Computed values

[mTASK] Ce2S2Te in P-3m1: magnetic moment per atom = 0.40 Bohr magnetons per atom
[GFN1-xTB (tight binding)] TaPd7 in Fm-3m (remark: without LO-TO splitting): top zone-centre optical mode = 215 cm-1
[vdW-DF-cx] In3AlN2As2 in Cm: DOS within ~0.2 eV of E_F = 0.051 states/eV per atom
[r²SCAN+SOC] HfPd2In in P4/mmm, under uniaxial strain of -1.5% in the [100] direction: DOS within ~0.2 eV of E_F = 0.454 states/eV per atom, mean magnitude of the group velocity on the Fermi surface = 4.511 10⁵ m/s, strain energy = 1.139 meV per atom, tension-positive uniaxial stress = -1.253 GPa
[r²SCAN+D3(BJ)] CBr4N2S3 in Pna21, P = 2 GPa: calculated direct band gap = 1.417 eV
[MACE-MPA-0 (machine-learned potential)] Fe7Ni in Pmmm: lowest zone-center optical phonon frequency (negative if imaginary) = 98.49 cm-1
[DFT-PBEsol] Sc3RuIr2Ga3 in P-62m (remark: doubtful): DOS within ~0.2 eV of E_F = 0.767 states/eV per atom
[r²SCAN+D4] LiZnIn2 in R-3m: atomic volume = 20.5 Å3/atom